sinoite (disilicon dinitride oxide), (110) face, 4.7 Å film by DFT-PBE → electron affinity 3.5 eV